| formula | case | theory | remark | transition-state energy relative to the gas-phase reactant [eV] |
|---|---|---|---|---|
| HCHO* → CH$_{2}$* + O* on Ru(0001) precovered with 0.6 cymene nm⁻² | 1.59 nm² cell, cymene: p-cymene | optB88-vdW//rev-vdW-DF2 | the same calculation in rev-vdW-DF2 missed its lab check on clean surfaces' barriers; any barrier to entering the layer is left out | -0.52 |
| CH$_{3}$OH* → CH$_{3}$O* + H* on Mo(110) precovered with 7.1 CO/nm² | supercell area of 1.12 nm² | optB88-vdW//rev-vdW-DF2 | the same calculation in rev-vdW-DF2 missed its lab check on clean surfaces' barriers; the barrier may be too high, as the path starts above the reactants' lowest state; any barrier to entering the layer is left out | -0.74 |
| reaction Ir(MeCp)(cod)* → Ir(cyclo[CCH2CH2CHCHCH2CH2CH])(MeCp)* + H* on Ir(111) precovered with 5.6 CO per nm² | 1.61 nm² cell, cod: 1,5-cyclooctadiene | RPBE//rev-vdW-DF2 | any barrier to entering the layer is left out | 2.42 |
| CH$_{3}$CH$_{2}$OH* → CH$_{3}$CH$_{2}$O* + H* on Rh(111) precovered with 3.0 CH$_{2}$CHCH$_{2}$/nm² | supercell area of 1.01 nm² | RPBE//rev-vdW-DF2 | any barrier to entering the layer is left out | 1.33 |